DFT results

V_Si-V_O in α-quartz silicon(IV) oxide in P3₂21, no. 154 (ground-state configuration in each charge state) was studied in HSE06 hybrid DFT (remark: depends on the cell's size; not checked against measurements), where its change in defect formation energy at -1.5% volumetric strain under hydrostatic deformation, charge state 0 equals -117 meV, its change in defect formation energy at -2% biaxial strain in the (001) plane for charge state 0 equals 118 meV and its E_form(ε = -1%) − E_form(ε = 0), uniaxial σ ∥ [100], q = 0, lowest-energy orientation equals -93 meV.

The recoil ejection of HfCl from the surface of chlorinated monoclinic HfO2(-111), with 2.3 terminal Cl and 6.9 bridging Cl per nm² (kick along the outward normal to the group HfCl as a whole with ligands that it shared with its neighbours, which has 4 Hf-O, 2 Hf-Cl and 2 Cl-Hf bonds to the surface and whose Hf lies 2.16 Å below the highest atom, 1.31 nm² cell at 0 K, one trajectory after a recoil of 22.87 eV, the departing fragment being the kicked atoms with any ligands that hung on them, less any that have broken away) was studied in r²SCAN molecular dynamics (remark: may be off, as the trajectory didn't conserve energy well), where its μ of the departing fragment within its integration spheres at 13.06 fs equals 0.00 μB, its μ of the departing fragment within its integration spheres at 23.65 fs equals 0.00 μB, its μ of the departing fragment within its integration spheres at 37.15 fs equals 0.00 μB, its μ of the departing fragment within its integration spheres at 51.36 fs equals 0.00 μB, its μ of the departing fragment within its integration spheres at 65.86 fs equals 0.00 μB and its μ of the departing fragment within its integration spheres at 85.14 fs equals 0.00 μB.